Computed values

DD-PBE0 on HSE06 geometries predicts that the Li-N pair (Li_i–N_O) in monoclinic HfO2 (charge -1, spin 1/2, on the O site with 4 Hf at a mean 2.20 Å, about C1 symmetry, nucleus: O with 4 Hf at 2.10 to 2.27 Å, 2.22 Å from the atom with the most spin) (remark: this charge is never the stable one; the sign means little, as η is near 1) has a quadrupole coupling eQVzz/h of ¹⁷O of -0.41 MHz.